DFT results

Al/Ni-terminated NiAl(110) surface covered by a layer of F atoms, 5.7 × 10¹⁴ F atoms/cm²
functional: RPBE on rescaled rev-vdW-DF2 geometries
remark: the same calculation in rev-vdW-DF2 missed its lab check on pure metals
⟨E_ads⟩ per F, reference HF(g) − ½ H2(g), negative if exothermic: -0.83 eV

layer of atomic F on the Si-terminated tetragonal MoSi2(112) surface, 9.7 × 10¹⁴ F atoms/cm²
functional: BEEF-vdW on rescaled rev-vdW-DF2 geometries
remark: the same calculation in rev-vdW-DF2 missed its lab check on pure metals
⟨E_ads⟩ per F, reference HF(g) − ½ H2(g), negative if exothermic: -1.16 eV